First-principles data

HSE06 ΔSCF on r2SCAN+rVV10 geometries predicts that a Cl atom (in Cl2MoO; bonded to Mo; one of 2 alike) of reacted MoO2Cl2 (split into Cl2MoO (on N) and O (on Si)) on dimerized Si(100) (2×1) fully covered by NH$_{2}$/H pairs, one per dimer, with the NH$_{2}$ groups in line along one side of the row (surface coverage 0.85 nm⁻²) (remark: its lab check passed, but had no case like this; other products may be lower) has a Cl 2p3/2 core-level binding energy (CLBE, from the surface's pre-adsorption vacuum level, aligned to one measured peak) of 201.52 eV.
PBEsol ΔSCF on r2SCAN+rVV10 geometries predicts that a Cl atom (in Cl2H2NZr; bonded to Zr; accepting an H bond from N; Cl-Zr 2.52 Å) of the adsorbed product of the step N-ZrCl3* + NH3 → N-ZrCl2(NH2)* + HCl (earlier: ZrCl4 binds at N-H and loses Cl as HCl) on β-Si$_{3}$N$_{4}$ (0001) with surface densities of 6.0 nm⁻² for NH$_{2}$ and 6.0 nm⁻² for NH (surface coverage 0.67 nm⁻²) (remark: its lab check passed, but had no case like this; the product may have lower forms) has a Cl 2p3/2 core-level binding energy (CLBE, from the surface's pre-adsorption vacuum level, aligned to one measured peak) of 201.95 eV.
PBEsol ΔSCF on r2SCAN+rVV10 geometries gives a Cl atom (in Cl3Ge; bonded to Ge, and to Si of the surface) of reacted GeCl4 (split into Cl3Ge (on Co and Si) and Cl (on Co and Si)) on bare CoSi2(111), ending in a Si-Co-Si trilayer (coverage 0.91 per nm²) (remark: its lab check passed, but had no case like this; other products may be lower) an E$_{B}$(Cl 2p3/2) (E$_{F}$ = 0, calibrated to one experimental line) of 198.57 eV.
PBEsol ΔSCF on r2SCAN+rVV10 geometries gives a Cl atom (bonded to 3 W of the surface; one of 2 alike) of reacted WCl5 (split into Cl3W (on W) and 2 × Cl (on W)) on bare W(110) (coverage 0.88 per nm²) (remark: its lab check passed, but had no case like this; other products may be lower) an E$_{B}$(Cl 2p3/2) (E$_{F}$ = 0, calibrated to one experimental line) of 199.57 eV.